Computed values

We ran r²SCAN on CoPdGe (space group P4/nmm) and found that its total magnetic moment per atom is 0.29 μB/atom.